Computed values

ZrN, (10-10) film, about 8 Å thick / r2SCAN+rVV10 / calculated bandgap energy: 0.00 eV